Simulation summary

r2SCAN predicts that Ga₅AlN₄As₂ (space group P3m1) (on the lattice of Ga5AlN4P2) has a frequency of the lowest Γ-point optical mode (negative values denote imaginary frequencies) of 40.09 1/cm.
HSE06 predicts that HgGa₂Se₄ (mercury gallium selenide) (space group P4̄2m) has a frequency of the lowest Γ-point optical mode (negative values denote imaginary frequencies) of 44.85 1/cm.
MACE-MPA-0 (machine-learned potential) predicts that Mo₈Al₃B (space group P422) has a frequency of the lowest Γ-point optical mode (negative values denote imaginary frequencies) of 94.68 1/cm.
vdW-DF-cx gives CaH₄O₂Br₂ (space group C2/m) a frequency of the lowest Γ-point optical mode (negative values denote imaginary frequencies) of 30.49 1/cm.
r2SCAN gives TaAgPtZn (space group I-4m2) (on the lattice of TaRhPtZn) a frequency of the lowest Γ-point optical mode (negative values denote imaginary frequencies) of 126.2 1/cm.
HSE06+D3(BJ) gives ZrSe₂I₂ (space group C2/m) (+2% biaxial strain in the (001) plane, other dimensions held) a frequency of the lowest Γ-point optical mode (negative values denote imaginary frequencies) of 45.56 1/cm.
PBEsol predicts that Ta2Co (space group I4/mcm) (-1% biaxial strain in the (001) plane) has a frequency of the lowest Γ-point optical mode (negative values denote imaginary frequencies) of 107.0 1/cm.
r2SCAN gives AlB₂P₂Sb (space group P3m1) a frequency of the lowest Γ-point optical mode (negative values denote imaginary frequencies) of 102.2 1/cm, a Tr(κL)/3 at 300 K of 53.43 W m-1 K-1, a κph(300 K) perpendicular to the c axis of 61.67 W m-1 K-1, a lattice thermal conductivity parallel to c (300 K) of 36.94 W m-1 K-1 and an orientation-averaged phonon thermal conductivity at 300 K for isotopically pure material of 55.58 W m-1 K-1.